Calculated properties

Q: What does scalar-relativistic r²SCAN give for the Fe + Bi system (two neutral atoms in free space) (lowest-energy state found, classical scattering from the repulsive branch, Fe incident on Bi at rest, as a function of laboratory energy) (remark: not checked against measurements)?
A: The nuclear stopping cross section (at 127 eV) is 204 eV Å², the nuclear stopping cross section (at 380 eV) is 387 eV Å², the nuclear stopping cross section (at 1267 eV) is 711 eV Å² and the nuclear stopping cross section (at 3802 eV) is 1170 eV Å².

Task: estimate the scalar-relativistic r²SCAN result for an isolated pair of neutral O and Fe atoms (lowest electronic state found, classical scattering by the repulsive part of the potential, Fe striking O at rest, by laboratory energy) (remark: not checked against measurements).
Answer: nuclear stopping cross section (at 449 eV) 302 eV Å², nuclear stopping cross section (at 1347 eV) 536 eV Å², nuclear stopping cross section (at 4491 eV) 909 eV Å² and nuclear stopping cross section (at 13472 eV) 1180 eV Å²

Q: What does scalar-relativistic r²SCAN give for the Tc + Cd system (two neutral atoms in free space) (lowest-energy state found, classical scattering from the repulsive branch, Tc incident on Cd at rest, as a function of laboratory energy) (remark: not checked against measurements)?
A: The nuclear stopping cross section (at 187 eV) is 476 eV Å², the nuclear stopping cross section (at 561 eV) is 896 eV Å², the nuclear stopping cross section (at 1871 eV) is 1710 eV Å² and the nuclear stopping cross section (at 5613 eV) is 2810 eV Å².

Q: What does scalar-relativistic r²SCAN give for an isolated pair of neutral N and In atoms (lowest electronic state found, classical scattering by the repulsive part of the potential, In striking N at rest, by laboratory energy) (remark: not checked against measurements)?
A: The nuclear stopping cross section (at 920 eV) is 498 eV Å², the nuclear stopping cross section (at 2759 eV) is 871 eV Å², the nuclear stopping cross section (at 9197 eV) is 1450 eV Å² and the nuclear stopping cross section (at 27592 eV) is 1940 eV Å².

Q: What does scalar-relativistic r²SCAN give for the Mn + Bi system (two neutral atoms in free space) (lowest-energy state found, classical scattering from the repulsive branch, Mn incident on Bi at rest, as a function of laboratory energy) (remark: not checked against measurements)?
A: The nuclear stopping cross section (at 126 eV) is 206 eV Å², the nuclear stopping cross section (at 379 eV) is 385 eV Å², the nuclear stopping cross section (at 1263 eV) is 699 eV Å² and the nuclear stopping cross section (at 3789 eV) is 1140 eV Å².

Task: estimate the scalar-relativistic r²SCAN result for an isolated pair of neutral Sb and Lu atoms (lowest electronic state found, classical scattering by the repulsive part of the potential, Lu striking Sb at rest, by laboratory energy) (remark: not checked against measurements).
Answer: nuclear stopping cross section (at 244 eV) 659 eV Å², nuclear stopping cross section (at 731 eV) 1260 eV Å², nuclear stopping cross section (at 2437 eV) 2390 eV Å² and nuclear stopping cross section (at 7311 eV) 4050 eV Å²

Task: estimate the scalar-relativistic r²SCAN result for the O + Tl system (two neutral atoms in free space) (lowest-energy state found, classical scattering from the repulsive branch, O incident on Tl at rest, as a function of laboratory energy) (remark: not checked against measurements).
Answer: nuclear stopping cross section (at 108 eV) 47.1 eV Å², nuclear stopping cross section (at 323 eV) 85.7 eV Å², nuclear stopping cross section (at 1078 eV) 147 eV Å² and nuclear stopping cross section (at 3235 eV) 212 eV Å²

Q: What does scalar-relativistic r²SCAN give for the V + Sb system (two neutral atoms in free space) (lowest-energy state found, classical scattering from the repulsive branch, V incident on Sb at rest, as a function of laboratory energy) (remark: not checked against measurements)?
A: The nuclear stopping cross section (at 142 eV) is 273 eV Å², the nuclear stopping cross section (at 426 eV) is 499 eV Å², the nuclear stopping cross section (at 1418 eV) is 857 eV Å² and the nuclear stopping cross section (at 4255 eV) is 1340 eV Å².

Q: What does scalar-relativistic r²SCAN give for an isolated pair of neutral Ba and Lu atoms (lowest electronic state found, classical scattering by the repulsive part of the potential, Ba striking Lu at rest, by laboratory energy) (remark: not checked against measurements)?
A: The nuclear stopping cross section (at 178 eV) is 510 eV Å², the nuclear stopping cross section (at 535 eV) is 973 eV Å², the nuclear stopping cross section (at 1785 eV) is 1840 eV Å² and the nuclear stopping cross section (at 5355 eV) is 3120 eV Å².

Q: What does scalar-relativistic r²SCAN give for the Cu + W system (two neutral atoms in free space) (lowest-energy state found, classical scattering from the repulsive branch, W incident on Cu at rest, as a function of laboratory energy) (remark: not checked against measurements)?
A: The nuclear stopping cross section (at 389 eV) is 618 eV Å², the nuclear stopping cross section (at 1168 eV) is 1210 eV Å², the nuclear stopping cross section (at 3893 eV) is 2350 eV Å² and the nuclear stopping cross section (at 11679 eV) is 3990 eV Å².

Q: What does scalar-relativistic r²SCAN give for an isolated pair of neutral Ar and I atoms (lowest electronic state found, classical scattering by the repulsive part of the potential, Ar striking I at rest, by laboratory energy) (remark: not checked against measurements)?
A: The nuclear stopping cross section (at 131 eV) is 238 eV Å², the nuclear stopping cross section (at 394 eV) is 418 eV Å², the nuclear stopping cross section (at 1315 eV) is 687 eV Å² and the nuclear stopping cross section (at 3944 eV) is 996 eV Å².

Q: What does scalar-relativistic r²SCAN give for the Cs + Lu system (two neutral atoms in free space) (lowest-energy state found, classical scattering from the repulsive branch, Cs incident on Lu at rest, as a function of laboratory energy) (remark: not checked against measurements)?
A: The nuclear stopping cross section (at 176 eV) is 513 eV Å², the nuclear stopping cross section (at 528 eV) is 963 eV Å², the nuclear stopping cross section (at 1760 eV) is 1800 eV Å² and the nuclear stopping cross section (at 5279 eV) is 3050 eV Å².

Task: estimate the scalar-relativistic r²SCAN result for the Sb + Bi system (two neutral atoms in free space) (lowest-energy state found, classical scattering from the repulsive branch, Sb incident on Bi at rest, as a function of laboratory energy) (remark: not checked against measurements).
Answer: nuclear stopping cross section (at 158 eV) 450 eV Å², nuclear stopping cross section (at 475 eV) 890 eV Å², nuclear stopping cross section (at 1583 eV) 1730 eV Å² and nuclear stopping cross section (at 4748 eV) 2890 eV Å²

Task: estimate the scalar-relativistic r²SCAN result for the Kr + Pt system (two neutral atoms in free space) (lowest-energy state found, classical scattering from the repulsive branch, Pt incident on Kr at rest, as a function of laboratory energy) (remark: not checked against measurements).
Answer: nuclear stopping cross section (at 333 eV) 694 eV Å², nuclear stopping cross section (at 998 eV) 1370 eV Å², nuclear stopping cross section (at 3328 eV) 2630 eV Å² and nuclear stopping cross section (at 9984 eV) 4340 eV Å²

Q: What does scalar-relativistic r²SCAN give for the Mg + Al system (two neutral atoms in free space) (lowest-energy state found, classical scattering from the repulsive branch, Mg incident on Al at rest, as a function of laboratory energy) (remark: not checked against measurements)?
A: The nuclear stopping cross section (at 190 eV) is 232 eV Å², the nuclear stopping cross section (at 570 eV) is 385 eV Å², the nuclear stopping cross section (at 1901 eV) is 539 eV Å² and the nuclear stopping cross section (at 5702 eV) is 639 eV Å².

Task: estimate the scalar-relativistic r²SCAN result for the Ne + Pt system (two neutral atoms in free space) (lowest-energy state found, classical scattering from the repulsive branch, Ne incident on Pt at rest, as a function of laboratory energy) (remark: not checked against measurements).
Answer: nuclear stopping cross section (at 110 eV) 63.9 eV Å², nuclear stopping cross section (at 331 eV) 118 eV Å², nuclear stopping cross section (at 1103 eV) 204 eV Å² and nuclear stopping cross section (at 3310 eV) 304 eV Å²

Q: What does scalar-relativistic r²SCAN give for the Na + Pd system (two neutral atoms in free space) (lowest-energy state found, classical scattering from the repulsive branch, Pd incident on Na at rest, as a function of laboratory energy) (remark: not checked against measurements)?
A: The nuclear stopping cross section (at 563 eV) is 560 eV Å², the nuclear stopping cross section (at 1689 eV) is 994 eV Å², the nuclear stopping cross section (at 5629 eV) is 1640 eV Å² and the nuclear stopping cross section (at 16887 eV) is 2340 eV Å².

Task: estimate the scalar-relativistic r²SCAN result for the Fe + Xe system (two neutral atoms in free space) (lowest-energy state found, classical scattering from the repulsive branch, Fe incident on Xe at rest, as a function of laboratory energy) (remark: not checked against measurements).
Answer: nuclear stopping cross section (at 143 eV) 269 eV Å², nuclear stopping cross section (at 428 eV) 502 eV Å², nuclear stopping cross section (at 1425 eV) 904 eV Å² and nuclear stopping cross section (at 4276 eV) 1430 eV Å²

Task: estimate the scalar-relativistic r²SCAN result for the Rb + Rh system (two neutral atoms in free space) (lowest-energy state found, classical scattering from the repulsive branch, Rb incident on Rh at rest, as a function of laboratory energy) (remark: not checked against measurements).
Answer: nuclear stopping cross section (at 183 eV) 415 eV Å², nuclear stopping cross section (at 549 eV) 817 eV Å², nuclear stopping cross section (at 1831 eV) 1540 eV Å² and nuclear stopping cross section (at 5492 eV) 2410 eV Å²

Q: What does scalar-relativistic r²SCAN give for an isolated pair of neutral Li and Pb atoms (lowest electronic state found, classical scattering by the repulsive part of the potential, Li striking Pb at rest, by laboratory energy) (remark: not checked against measurements)?
A: The nuclear stopping cross section (at 103 eV) is 16.0 eV Å², the nuclear stopping cross section (at 310 eV) is 25.5 eV Å², the nuclear stopping cross section (at 1033 eV) is 37.2 eV Å² and the nuclear stopping cross section (at 3100 eV) is 46.8 eV Å².

Task: estimate the scalar-relativistic r²SCAN result for the Be + B system (two neutral atoms in free space) (lowest-energy state found, classical scattering from the repulsive branch, Be incident on B at rest, as a function of laboratory energy) (remark: not checked against measurements).
Answer: nuclear stopping cross section (at 183 eV) 80.5 eV Å², nuclear stopping cross section (at 550 eV) 99.1 eV Å², nuclear stopping cross section (at 1834 eV) 104 eV Å² and nuclear stopping cross section (at 5501 eV) 81.5 eV Å²

Task: estimate the scalar-relativistic r²SCAN result for the Ga + Pb system (two neutral atoms in free space) (lowest-energy state found, classical scattering from the repulsive branch, Pb incident on Ga at rest, as a function of laboratory energy) (remark: not checked against measurements).
Answer: nuclear stopping cross section (at 397 eV) 725 eV Å², nuclear stopping cross section (at 1192 eV) 1420 eV Å², nuclear stopping cross section (at 3972 eV) 2690 eV Å² and nuclear stopping cross section (at 11915 eV) 4450 eV Å²

Task: estimate the scalar-relativistic r²SCAN result for the Cl + Ti system (two neutral atoms in free space) (lowest-energy state found, classical scattering from the repulsive branch, Ti incident on Cl at rest, as a function of laboratory energy) (remark: not checked against measurements).
Answer: nuclear stopping cross section (at 235 eV) 377 eV Å², nuclear stopping cross section (at 705 eV) 665 eV Å², nuclear stopping cross section (at 2350 eV) 1050 eV Å² and nuclear stopping cross section (at 7051 eV) 1400 eV Å²

Q: What does scalar-relativistic r²SCAN give for the S + Cr system (two neutral atoms in free space) (lowest-energy state found, classical scattering from the repulsive branch, S incident on Cr at rest, as a function of laboratory energy) (remark: not checked against measurements)?
A: The nuclear stopping cross section (at 162 eV) is 234 eV Å², the nuclear stopping cross section (at 485 eV) is 422 eV Å², the nuclear stopping cross section (at 1617 eV) is 683 eV Å² and the nuclear stopping cross section (at 4850 eV) is 927 eV Å².